monoclinic Na2ScAsSe2S2 (space group P2/m) was studied in DFT (LDA), where its mean electron mass equals 0.25 electron masses.